Simulation summary

formula	space group	functional	incompressibility [GPa]
CsNa2P	Pmmn, orthorhombic	PBEsol	16
Ga5AlPSb5	P3m1, trigonal	PET-OMat-S (machine-learned potential)	47